Simulation summary

formula, space group, case, functional, remark, EA (semi-local DFT) [eV], semilocal IP [eV], observed
(0001) RaAl2O4 surface, No. 182, -, r2SCAN+rVV10, from the mean of two faces 1.3 eV apart, 1.52, 5.72, -
(0001) HgMnCl4 surface, No. 166, -, r2SCAN+rVV10, -, 4.82, 6.97, -
(010) Cd(NO3)(OH)·H2O surface, No. 61, -, r2SCAN+rVV10, -, 3.82, 7.66, -
(001) W11MoO36 surface, No. 47, -, r2SCAN+rVV10, -, 7.13, 7.97, -
(010) AgBi5Nb4O18 surface, No. 8, -, r2SCAN+rVV10, from the mean of two faces 1.7 eV apart, 3.27, 5.59, -
FeSb3O7, C2221, (110) surface, r2SCAN+rVV10, a learned potential puts a cut that couldn't be used 0.07 J/m² lower; the crystal distorts in a learned potential, 4.76, 4.91, -
(011) Ba3Si2B6O16 surface, No. 2, -, r2SCAN+rVV10, -, 0.72, 6.96, -
(31-2) Na2Pb3S4 surface, No. 12, -, r2SCAN+rVV10, -, 3.03, 4.64, -
(001) CuIn2AsTe2 surface, No. 119, -, r2SCAN+rVV10, -, 4.60, 4.73, -
(110) aluminum nitride surface, No. 216, -, r2SCAN+rVV10, -, 2.50, 6.40, "AlN (P63mc): ionisation energy 9.5 eV (air-exposed epitaxial film, unchanged after sputter and anneal, synchrotron ARUPS); AlN (wurtzite, P63mc): electron affinity 1.9 eV (298 K)"
Ba2NiWO6, Fm-3m, (111) surface, r2SCAN+U+rVV10, about 1.5 eV more on a face of like energy, 1.29, 4.92, -
(0001) Y6UO12 surface, No. 148, -, r2SCAN+rVV10, -, 4.21, 6.35, -
(110) Ag2Al2Te3Se surface, No. 5, -, r2SCAN+rVV10, -, 3.86, 5.49, -
(0001) barium antimonate surface, No. 162, -, r2SCAN meta-GGA, about 2.8 eV more on a face of like energy, 1.05, 4.90, -
(100) K3La(PO4)2 surface, No. 11, -, r2SCAN+rVV10, about 1.4 eV more on a face of like energy, -0.80, 4.57, -
GaSiO3, P-31m, (10-11) surface, r2SCAN meta-GGA, about 0.7 eV less on a face of like energy, 2.53, 7.11, -
(001) SrSnO2 surface, No. 11, -, r2SCAN+rVV10, -, 3.37, 5.49, -
(100) silver bismuth tetraiodide surface, No. 74, -, r2SCAN+rVV10, -, 4.24, 5.53, "AgBiI4 (cubic, Fd-3m): ionisation energy 6.3 eV (film, UPS)"